Simulation summary

| Formula | Space group | observed | Functional | Remark | Result |
|---|---|---|---|---|---|
| C18H12Br2S4 | P21/c | - | r²SCAN+rVV10 | - | hole effective mass along the a axis 1.6 mₑ; m_h* (∥ b) 2.0 mₑ |
| V3CrAl | C2/m | - | DFT (r2SCAN) | - | elastic stiffness constant C44 75.7 GPa; elastic stiffness constant C55 62.8 GPa; elastic stiffness constant C66 74.0 GPa; elastic stiffness constant C15 2.2 GPa; elastic stiffness constant C25 -3.3 GPa; elastic stiffness constant C35 -3.2 GPa |
| Sc2Mn3Ru | C2/m | - | DFT (r2SCAN) | - | magnetisation μ_0M 0.29 T; degree of spin polarisation at the Fermi energy -20 % |
| C16H18N4Na2O12V2 | P-1 | - | r²SCAN+rVV10 | - | average net Bader charge per Na atom 0.89 e; average net Bader charge per V atom 2.24 e; average net Bader charge per C atom 0.32 e; average net Bader charge per O atom -1.14 e; average net Bader charge per N atom -0.89 e; average net Bader charge per H atom 0.32 e |
| Ba2Ru3B5 | C2 | - | DFT (r2SCAN) | - | plasma energy 2.55 eV; RMS Fermi velocity 3.43 ×10⁵ m/s; λ × ρ_0 27.7 ×10⁻¹⁶ Ω m²; ω_p,min 1.78 eV; largest principal value of ω_p 3.06 eV; ρλ along the most favorable axis 19.6 ×10⁻¹⁶ Ω m² |
| La2SiTe | P4/mmm | - | hybrid DFT (HSE06) | - | calculated band-gap energy 0.00 eV |
| TbBe3P3 | R-3 | - | r²SCAN shifted to the HSE06 gap | 4f levels left out | calculated offset of the absorption onset above the band gap 0.88 eV; lowest photon energy with direct absorption coefficient α_dir ≥ 10 μm⁻¹ 2.14 eV; direct absorption coefficient at 589 nm 8.3 per μm; limiting efficiency of a 0.5-micrometre-thick solar cell based on the direct absorption spectrum 11.0 % |
| MnRh4Al5 | P4/mmm | - | DFT (r2SCAN) | - | interband ε_2 at 0.5 eV 44; interband ε_2 at 0.75 eV 43; interband ε_2 at 1 eV 31; interband ε_2 at 1.25 eV 25; interband ε_2 at 1.5 eV 21; interband ε_2 at 2 eV 15 |
| Ba2BiAlTe5 | Cmc21 | - | r²SCAN+rVV10 | - | bulk modulus K 33 GPa |
| ZrS | P4/nmm | ZrS (NaCl type, Fm-3m): band gap = 0 eV (a metal, no gap) | hybrid DFT (HSE06) | - | calculated band-gap energy 0.00 eV |
| Ba3Al2Sn3 | Cmcm | - | DFT (r2SCAN) | - | D(E_F) 0.26 per eV per atom |
| full-Heusler MnCo2As | - | - | DFT (r2SCAN) | - | absorption cross section per particle volume (C_abs/V) for a small sphere immersed in water, 400 to 700 nm 6.4 μm²/μm³; absorption cross section per particle volume (C_abs/V) for a small sphere immersed in water, 700 to 1350 nm 8.3 μm²/μm³ |
| Eu6TeO12 | R-3 | - | DFT (r2SCAN) | - | mean Bader atomic volume of europium 15.3 Å³; mean Bader atomic volume of tellurium 8.8 Å³; mean Bader atomic volume of oxygen 14.4 Å³ |
| ordered Cd0.5Zn0.5Cl2 | C2/m | - | r²SCAN + SOC | - | spin-orbit-induced spin splitting in the valence band 0.00 meV; coefficient α of the SOC-induced valence-band spin splitting 0.00 eV Å; energy separation of the spin-split conduction bands 0.00 meV; conduction-band spin-splitting coefficient α 0.00 eV Å |
| Pt2AuIn4 | R-3m | - | DFT (r2SCAN) | - | ρλ figure of merit along the worst transport axis 13.8 ×10⁻¹⁶ Ω m² |
| ScMgZr2C | P4/mmm | - | DFT (r2SCAN) | - | absorption cross section per particle volume (C_abs/V) for a small sphere immersed in water, 400 to 700 nm 15 μm²/μm³; absorption cross section per particle volume (C_abs/V) for a small sphere immersed in water, 700 to 1350 nm 5.6 μm²/μm³ |
| CsRb3Ag2Bi2 | Pm | - | r²SCAN+rVV10 | - | conduction-band density-of-states effective mass 0.22 mₑ; conduction-band effective DOS at 300 K 2.6e+18 cm^-3; energy distance from the lowest conduction band to the next 0.31 eV; hole effective mass 3.2 mₑ; effective hole mass for density of states calculations 7.6 mₑ; effective density of states for holes at T = 300 K 5.3e+20 cm^-3 |
| Hf2ZrMn9 | R-3m | - | DFT (r2SCAN) | - | total magnetic moment per atom 0.00 μ_B/atom |
| K3Tl3CoO8 | R-3m | - | hybrid DFT (HSE06) | - | calculated lowest direct bandgap 1.94 eV; calculated band gap including spin-orbit coupling 1.76 eV |
| Sc5Te3 | P63/mcm | - | DFT (r2SCAN) | - | shear modulus of elasticity 30.7 GPa; Young's modulus 81.0 GPa; Poisson's ratio 0.32; crystallographic density D_x 5.54 g/cm^3; hydrostatic bulk modulus 74.4 GPa; universal anisotropy index A^U 0.71 |
| Ca2PdScO6 | P21/c | - | DFT (r2SCAN) | - | principal EFG component V_zz at the Ca site -2.24 ×10²¹ V/m²; η_Q(Ca) 0.11; Ca quadrupolar coupling constant C_Q (absolute value) 2.21 MHz; Ca NQR frequency ν_NQR (highest line) 0.472 MHz; principal EFG component V_zz at the Sc site -0.73 ×10²¹ V/m²; η_Q(Sc) 0.68 |
| MgTcCl6 | C2/m | - | r²SCAN+rVV10 | - | V/N 23.2 Å^3/atom |
| Ba2SnGeTe5 | Cmc21 | - | r²SCAN+rVV10 | - | ρλ figure of merit along the worst transport axis 209 ×10⁻¹⁶ Ω m² |
| Y2VO4(PO4) | I-4m2 | - | DFT (r2SCAN) | - | hole effective mass m_h* in the (001) plane 4.1 mₑ; hole effective mass along the c axis 9.1 mₑ |